formula & symmetry & method & result & measured \\
\hline
ScIrPdSn & F-43m & DFT (r2SCAN) & calculated band gap with SOC 0.00 eV & - \\
Cs2CdThO4 & P2/m & DFT (r2SCAN) & hull distance 70 meV/atom; cohesion energy 4.74 eV per atom; ρ 7.16 g/cm^3; DFT+SOC formation energy -2.275 eV per atom & - \\
BaAgAl2 & R-3m & DFT (r2SCAN) & DOS at E$_F$ 0.43 per eV per atom & - \\
Pd$_5$Cu$_2$Ag$_5$ & No. 12 & DFT (r2SCAN) & resistivity–mean free path product along the worst axis 13.1 ×10⁻¹⁶ Ω m² & - \\
LaEu3V4O16 & C222 & DFT (r2SCAN) & conduction-band effective mass 42.00 m0 & - \\
La$_6$Mg$_2$CoN & No. 87 & DFT (r2SCAN) & average Bader volume per La atom 30.4 Å^3; average Bader volume per Mg atom 39.2 Å^3; average Bader volume per Co atom 25.0 Å^3; average Bader volume per N atom 15.3 Å^3 & - \\
ScTa5C4 & C2/m & DFT (r2SCAN) & ε″ (interband, 3 eV) 13; ε″ (interband, 5 eV) 11 & - \\
KAlGe$_3$O$_8$ & No. 8 & DFT (r2SCAN) & hull distance 0.0 meV/atom; cohesion energy 5.17 eV per atom; ρ 5.05 g/cm^3 & KAlGe3O8 (paracelsian type, Pnma): density = 3.34 g/cm³ \\
CaCr4(PO4)4 & P1 & r2SCAN+U & conduction-band effective mass 4.80 m0 & - \\
Na$_2$AgGdBr$_6$ & No. 5 & r2SCAN+rVV10 & hole effective mass along a direction 3° from [101] 1.3 m0; m$_h$* along b 4.5 m0; hole effective mass along a direction 3° from [10$\bar{1}$] 47 m0 & - \\
CaPd6Ag6 & Immm & DFT (r2SCAN) & unscreened Drude plasma energy 4.91 eV; smallest principal Drude plasma energy ħω_p 4.57 eV; lowest bulk plasmon energy 7.50 eV; LSPR quality factor −ε′/ε″ (λ = 633 nm) 0.47; solar absorptance of an opaque sample 35 %; visible light transmittance of a 10 nm film 34 % & - \\
Sr$_5$Bi$_2$OS & No. 123 & r2SCAN+rVV10 & Bader partial charge averaged over Sr sites 1.43 e; Bader partial charge averaged over Bi sites -2.00 e; Bader partial charge averaged over O sites -1.54 e; Bader partial charge averaged over S sites -1.59 e & - \\
LaRuGeO & P4/nmm & r2SCAN+rVV10 & C11 164 GPa; C12 86.5 GPa; C13 73.5 GPa; C33 102 GPa; C44 40.2 GPa; C66 82.7 GPa & - \\
ScZn$_2$ & No. 194 & DFT (r2SCAN) & Sc-3d N(E$_F$) per eV per Sc atom 1.64; Zn-3d N(E$_F$) per eV per Zn atom 0.017 & - \\
K3MnZr2Te6 & C2/m & r2SCAN+rVV10 & m$_e$* (3° from [100]) 0.56 m0; electron mass 3° off the ab-plane normal 1.9 m0; m$_e$* along b 3.2 m0 & - \\
Na$_2$Pt(SeO$_3$)$_2$ & No. 12 & DFT (r2SCAN) & r2SCAN band gap without spin-orbit coupling 2.14 eV & - \\